Simulation summary

With r2SCAN+rVV10 with HSE06 band edges, we obtain for a Ba_Au center in K5AuP2 (#194) (remark: further charges may be stable) a unpaired electrons (charge +1) of 0.00 and a unpaired electrons (charge 0) of 1.

Calculations on Sb on Sn's site in Sr2SnO4 (Cmce) with r2SCAN with HSE06 band edges (remark: further charges may be stable) yield a unpaired electrons (charge +1) of 0.00 and a unpaired electrons (charge 0) of 1.

With r2SCAN with HSE06 band edges, we obtain for a Be_B center in c-BN (remark: further charges may be stable) a unpaired electrons (charge 0) of 1 and a unpaired electrons (charge -1) of 0.00.

Calculations on a Sb_Ge center in Sr2Ge3O8 (#12) (4h site at (0, 0.26, 0.5)) with r2SCAN with HSE06 band edges yield a unpaired electrons (charge +1) of 0.00, a unpaired electrons (charge 0) of 1 and a unpaired electrons (charge -1) of 0.00.

With r2SCAN with HSE06 band edges, we obtain for an Al_Sn center in Sn3GeO8 (#71) (Wyck. 4f, x/a = 0.25, y/b = 0.5, z/c = 0) a unpaired electrons (charge +1) of 0.00, a unpaired electrons (charge 0) of 1 and a unpaired electrons (charge -1) of 0.00.

Calculations on Nb on Zr's site in Zr5Ti7O24 (Pc) (site 2a at 0 0.08 0) with r2SCAN with HSE06 band edges yield a unpaired electrons (charge +1) of 0.00 and a unpaired electrons (charge 0) of 1.

Calculations on a Vac_Ga center in GaVO4 (#63) with r2SCAN with HSE06 band edges (remark: further charges may be stable) yield a unpaired electrons (charge +2) of 1, a unpaired electrons (charge +1) of 0.00, a unpaired electrons (charge 0) of 1, a unpaired electrons (charge -1) of 0.00, a unpaired electrons (charge -2) of 1 and a unpaired electrons (charge -3) of 0.00.

Calculations on a F_S center in CaB4S7 (#31) (4b position, fractional coordinates 0.12, 0.33, 0.47) with r2SCAN with HSE06 band edges yield a unpaired electrons (charge +1) of 0.00, a unpaired electrons (charge 0) of 1 and a unpaired electrons (charge -1) of 0.00.

Calculations on a V_Se center in MgZnSe2 (#122) with r2SCAN+rVV10 with HSE06 band edges yield a unpaired electrons (charge +2) of 0.00, a unpaired electrons (charge 0) of 0.00 and a unpaired electrons (charge -1) of 1.

With r2SCAN with HSE06 band edges, we obtain for N on Sn's site in Ta2RuPtSn2 (I-42d) a unpaired electrons (charge +1) of 0.00, a unpaired electrons (charge 0) of 1, a unpaired electrons (charge -1) of 0.00, a unpaired electrons (charge -2) of 1 and a unpaired electrons (charge -3) of 0.00.

With r2SCAN with HSE06 band edges, we obtain for Cu on Be's site in wurtzite BeTe (P63mc) (remark: further charges may be stable) a unpaired electrons (charge 0) of 1 and a unpaired electrons (charge -1) of 0.00.

With r2SCAN+rVV10 with HSE06 band edges, we obtain for a F_S center in Si2SeS3 (#8) (crystallographic site 2a located at 0.12, 0, 0.91) a unpaired electrons (charge +1) of 0.00, a unpaired electrons (charge 0) of 1 and a unpaired electrons (charge -1) of 0.00.

With r2SCAN with HSE06 band edges, we obtain for a Na_Sr center in Sr(NO3)2 (#205) (remark: further charges may be stable) a unpaired electrons (charge 0) of 1 and a unpaired electrons (charge -1) of 0.00.

Calculations on Mg on Al's site in GaAl7O12 (R-3) (site 18f at 0.0 0.5 0.15) with r2SCAN with HSE06 band edges (remark: further charges may be stable) yield a unpaired electrons (charge 0) of 1 and a unpaired electrons (charge -1) of 0.00.

With r2SCAN with HSE06 band edges, we obtain for a Li_Be center in wurtzite BeSe (#186) (remark: further charges may be stable) a unpaired electrons (charge 0) of 1 and a unpaired electrons (charge -1) of 0.00.

Calculations on O on N's site in Ba4B2ON4 (Cmce) with r2SCAN with HSE06 band edges yield a unpaired electrons (charge +1) of 0.00, a unpaired electrons (charge 0) of 1 and a unpaired electrons (charge -1) of 0.00.